DFT results

## FePt in Pm-3m
DFT-PBEsol results
remark: not the ground state
density of states within about 0.2 eV of the Fermi energy: 1.404 states/eV per atom
⟨v_F⟩: 3.162 10⁵ m/s
spin polarization around the Fermi energy: -80.91 %
highest spin magnetic moment among all atomic sites: 2.942 Bohr magnetons
observed: FePt (CuAuI type, P4/mmm): ordered moment 2.8 μB (for Fe, 300 K, atomically ordered)

## mitrofanovite Pt3Te4
OFR2 results
density of states within about 0.2 eV of the Fermi energy: 0.328 states/eV per atom